Simulation summary

Q: What does r2SCAN+rVV10 give for (0001)-oriented wurtzite-type Al₀.₇₅Sc₀.₂₅N between B-terminated ZrB₂(0001) electrodes at zero bias (film thickness: 8 cation planes, alloy order: zigzag minority-cation chains, electrodes: AlB₂-type ZrB₂ strained to the film, interfaces: abrupt, single domain) (remark: not checked against measurements)?
A: The out-of-plane electric field E_film (negative if opposed to the polarization P) is 6.7 MV/cm.

Q: What does PBEsol on r2SCAN+rVV10 geometries give for a w-Al₀.₆₇Sc₀.₃₃N(0001) capacitor with SrO-terminated SrNbO₃(001) electrodes under short-circuit boundary conditions (8 cation planes thick, ordered alloy with zigzag chains of the rarer cation, cubic perovskite SrNbO3 strained to fit the film, abrupt single-domain model) (remark: not checked against measurements; an electrode reconstructed; carriers spilled into the film in r2SCAN+rVV10, so barriers and fields reflect a pinned band edge, not the interface)?
A: The out-of-plane electric field E_film (negative if opposed to the polarization P) is -12.4 MV/cm.

Q: What does LDA on r2SCAN+rVV10 geometries give for a short-circuited metal-insulator-metal stack (metal: Mo(111), insulator: wurtzite Al₀.₈₆Sc₀.₁₄N(0001)) (8 cation layers, cation-ordered alloy with the minority species in zigzag chains, body-centered cubic Mo strained into lattice match with the film, sharp-interface monodomain model) (remark: not checked against measurements; the electrode is strained by up to 5.8%)?
A: The out-of-plane electric field E_film (negative if opposed to the polarization P) is -1.4 MV/cm.

Task: estimate the LDA on r2SCAN+rVV10 geometries result for a tetragonal P4mm BaTiO₃(001) ferroelectric capacitor with Rh(001) electrodes under short-circuit boundary conditions (16 cation planes thick, ending in TiO2 below and BaO above, fcc Rh strained to fit the film, abrupt single-domain model, polarized toward the top interface) (remark: not checked against measurements; a band edge may be pinned at the Fermi level).
Answer: out-of-plane electric field E_film (negative if opposed to the polarization P) 0.9 MV/cm

Q: What does PBEsol on r2SCAN+rVV10 geometries give for a shorted capacitor of wurtzite Al0.67Sc0.33N (0001) on Ti-ended TiN(111) and under Al(111) (8 cation planes thick, ordered alloy with zigzag chains of the rarer cation, rock-salt TiN and fcc Al strained to fit the film, abrupt single-domain model, polarized away from the top interface) (remark: not checked against measurements; the bottom electrode is strained by up to 5.6%; an electrode reconstructed)?
A: The out-of-plane electric field E_film (negative if opposed to the polarization P) is 3.7 MV/cm.

Q: What does LDA on r2SCAN+rVV10 geometries give for a shorted capacitor of polar (Pca21) Hf0.5Zr0.5O2 (111) between Ru(0001) electrodes (6 cation planes thick, ordered alloy, hcp Ru strained to fit the film, abrupt single-domain model, polarization counted from cubic fluorite, with Nb in place of all the outermost cations and 1/2 O added for each outermost cation at its top interface, polarized toward the top interface) (remark: not checked against measurements; the film became distorted at an interface)?
A: The out-of-plane electric field E_film (negative if opposed to the polarization P) is -0.8 MV/cm.

Q: What does LDA on r2SCAN+rVV10 geometries give for a polar Pca2_1 Hf₀.₅Zr₀.₅O₂(001) slab between the V faces of two VN(111) electrodes shorted together (8 cation monolayers, chemically ordered, rocksalt VN epitaxially strained to the ferroelectric, atomically sharp interfaces, monodomain, P referenced to the Fm-3m fluorite phase) (remark: not checked against measurements)?
A: The out-of-plane electric field E_film (negative if opposed to the polarization P) is 1.8 MV/cm.

Task: estimate the r2SCAN+rVV10 result for a capacitor stack at 0 V (film: wurtzite Ga₀.₆₇Sc₀.₃₃N (0001), both electrodes: Ti (0001)) (hcp titanium contacts strained to fit a film 8 cation layers thick, ordered alloy with the less common cation in zigzag chains, single polarization domain) (remark: not checked against measurements; an electrode reconstructed; an interface reacted).
Answer: out-of-plane electric field E_film (negative if opposed to the polarization P) 3.2 MV/cm

Task: estimate the RPBE on r2SCAN+rVV10 geometries result for a Mo(110)/m-Hf₀.₅Zr₀.₅O₂(001) (P21/c)/Mo(110) capacitor under short-circuit boundary conditions (8 cation planes thick, ordered alloy, clamped to the polar phase's lattice, twofold axis a along the polar phase's long axis, bcc Mo strained to fit the film, abrupt single-domain model) (remark: not checked against measurements).
Answer: electric field across the film thickness (magnitude) 0.2 MV/cm

Task: estimate the PBEsol on r2SCAN+rVV10 geometries result for (0001)-oriented wurtzite-type AlN between Mo-terminated MoN(0001) electrodes at zero bias (monodomain ferroelectric 8 cation layers thick, NiAs-type MoN constrained to its in-plane lattice, abrupt interfaces) (remark: not checked against measurements).
Answer: out-of-plane electric field E_film (negative if opposed to the polarization P) 3.6 MV/cm

Q: What does RPBE on r2SCAN+rVV10 geometries give for a polar Pca2_1 Hf₀.₅Zr₀.₅O₂(001) slab between the Ti faces of two TiN(111) electrodes shorted together (abrupt-interface monodomain model, ordered alloy 8 cation planes thick, TiN (rock salt) epitaxially strained to the film, P vs. cubic fluorite, added F coverage of 1/2 per outermost cation at the upper interface, P toward the upper interface) (remark: not checked against measurements; sensitive to spin)?
A: The out-of-plane electric field E_film (negative if opposed to the polarization P) is -0.9 MV/cm.

Q: What does PBEsol in Quantum ESPRESSO on r2SCAN+rVV10 geometries give for (0001)-oriented wurtzite-type GaN between N-terminated WN(0001) electrodes at zero bias (monodomain ferroelectric 8 cation layers thick, NiAs-type WN constrained to its in-plane lattice, abrupt interfaces) (remark: not checked against measurements; an electrode reconstructed)?
A: The out-of-plane electric field E_film (negative if opposed to the polarization P) is 0.4 MV/cm.

Q: What does PBEsol on r2SCAN+rVV10 geometries give for a polar o-phase (Pca21) HfO₂ (111) layer between two grounded Si-terminated CoSi₂ (111) contacts (6-cation-layer film, CaF2-type CoSi₂ electrodes strained to the film's lattice, monodomain, sharp interfaces, polarization referenced to the cubic fluorite phase) (remark: not checked against measurements; the electrode is strained by up to 5.3%)?
A: The out-of-plane electric field E_film (negative if opposed to the polarization P) is 1.8 MV/cm.

Q: What does self-consistent HSE06 on r2SCAN+rVV10 geometries give for a polar o-phase (Pca21) Hf₀.₅Zr₀.₅O₂ (001) layer between two grounded Co-terminated CoSi₂ (001) contacts (ordered-alloy film of 8 cation layers, fluorite-structure CoSi₂ strained to the film lattice, monodomain with sharp interfaces, polarization relative to the cubic fluorite phase) (remark: not checked against measurements; the electrode is strained by up to 5.1%; a hybrid is unreliable in the metal)?
A: The out-of-plane electric field E_film (negative if opposed to the polarization P) is 7.6 MV/cm.

Q: What does r2SCAN+rVV10 give for a shorted capacitor of tetragonal (P4mm) PbTiO3 (001) between Pt(001) electrodes (17 cation planes thick, ending in PbO, fcc Pt strained to fit the film, single domain, with Ba in place of all the outermost cations at its top interface, polarized away from the top interface) (remark: not checked against measurements; an interface reacted)?
A: The out-of-plane electric field E_film (negative if opposed to the polarization P) is -1.9 MV/cm.

Q: What does TASK on r2SCAN+rVV10 geometries give for a shorted capacitor of polar (Pca21) Hf0.5Zr0.5O2 (001) on Ti-ended TiN(111) and under W(110) (8 cation planes thick, ordered alloy, rock-salt TiN and bcc W strained to fit the film, abrupt single-domain model, polarization counted from cubic fluorite, polarized away from the top interface) (remark: not checked against measurements; the film became distorted at an interface)?
A: The out-of-plane electric field E_film (negative if opposed to the polarization P) is -5.7 MV/cm.

Task: estimate the PBEsol on r2SCAN+rVV10 geometries result for a capacitor stack at 0 V (film: wurtzite AlN (0001), both electrodes: Re (0001)) (8 cation planes thick, hcp Re strained to fit the film, abrupt single-domain model) (remark: not checked against measurements).
Answer: out-of-plane electric field E_film (negative if opposed to the polarization P) 1.5 MV/cm

Q: What does RPBE on r2SCAN+rVV10 geometries give for a zero-bias junction of w-GaN(0001) with C-terminated TaC(111) on both sides (t = 8 cation layers, B1 TaC strain-matched to the film, single-domain state) (remark: not checked against measurements; an interface reacted)?
A: The out-of-plane electric field E_film (negative if opposed to the polarization P) is 4.5 MV/cm.

Q: What does PBEsol on r2SCAN+rVV10 geometries give for a shorted ferroelectric capacitor with P4mm BaTiO₃(001) meeting the terminal Co plane of CoAl(001) at both interfaces (17 cation-containing layers, TiO₂ facing the electrodes, CoAl of CsCl type strained into registry with the film, atomically abrupt, monodomain) (remark: not checked against measurements; carriers spilled into the film in r2SCAN+rVV10, so barriers and fields reflect a pinned band edge, not the interface)?
A: The out-of-plane electric field E_film (negative if opposed to the polarization P) is -1.8 MV/cm.

Task: estimate the LDA on r2SCAN+rVV10 geometries result for a polar Pca2_1 ZrO₂(001) slab between the V faces of two VN(111) electrodes shorted together (d = 8 cation planes, B1-phase VN strained to be commensurate with the film, one domain, abrupt junctions, P referred to the cubic fluorite parent phase) (remark: not checked against measurements; the electrode is strained by up to 5.0%).
Answer: out-of-plane electric field E_film (negative if opposed to the polarization P) 1.2 MV/cm

Q: What does RPBE on r2SCAN+rVV10 geometries give for a tetragonal P4mm PbZr₀.₅Ti₀.₅O₃(001) ferroelectric capacitor with Cu(001) electrodes under short-circuit boundary conditions (17 cation planes thick, ending in PbO, ordered alloy, fcc Cu strained to fit the film, single domain) (remark: not checked against measurements; an interface reacted)?
A: The out-of-plane electric field E_film (negative if opposed to the polarization P) is -0.4 MV/cm.

Q: What does TASK on r2SCAN+rVV10 geometries give for a polar Pca2_1 Hf₀.₅Zr₀.₅O₂(001) slab between the (110) faces of two niobium electrodes shorted together (single-domain cation-ordered film of 8 cation layers, sharp interfaces, bcc Nb electrodes strained to the film lattice, P relative to cubic fluorite) (remark: not checked against measurements)?
A: The out-of-plane electric field E_film (negative if opposed to the polarization P) is -1.5 MV/cm.

Q: What does LDA on r2SCAN+rVV10 geometries give for a tetragonal P4mm BaTiO₃(001) ferroelectric capacitor with Pt(001) electrodes under short-circuit boundary conditions (abrupt interfaces, fcc Pt metal strained to match a single-domain, TiO₂-terminated film of 17 cation planes, biaxial film strain -1%) (remark: not checked against measurements; sensitive to the k-mesh; carriers spilled into the film in r2SCAN+rVV10, so barriers and fields reflect a pinned band edge, not the interface)?
A: The out-of-plane electric field E_film (negative if opposed to the polarization P) is -2.0 MV/cm.

Task: estimate the RPBE on r2SCAN+rVV10 geometries result for a polar Pca2_1 Hf₀.₅Zr₀.₅O₂(111) slab between the (0001) faces of two cobalt electrodes shorted together (ordered alloy, 6 cation layers thick, Co (hcp) strained to the film's in-plane lattice, single-domain state, abrupt interfaces, polarization zero at cubic fluorite) (remark: not checked against measurements).
Answer: out-of-plane electric field E_film (negative if opposed to the polarization P) -0.1 MV/cm